Calculated properties

GaN, Al–F defect pair (Al_Ga–Fᵢ), charge 0, spin 1/2, about Cs symmetry, nucleus: Ga with 4 N at 1.88 to 1.95 Å, 1.88 Å from the atom with the most spin; HSE06 (remark: this charge is never the stable one; the isotropic part lacks core polarization); A_iso(⁶⁹Ga) -106 MHz; Ga-69 dipolar hyperfine constant A_dip (A∥ = A_iso + 2A_dip) 1.54 MHz
GaP, N–H defect pair (N_P–Hᵢ), charge 0, spin 1/2, about C3v symmetry, nucleus: Ga with 1 H at 2.12 Å and 3 P at 2.33 Å, with the most spin; r2SCAN on HSE06 geometries (remark: the isotropic part lacks core polarization; in a test radical the isotropic part was over 25% off the all-electron value); A_iso(⁶⁹Ga) 1062 MHz; Ga-69 dipolar hyperfine constant A_dip (A∥ = A_iso + 2A_dip) 110 MHz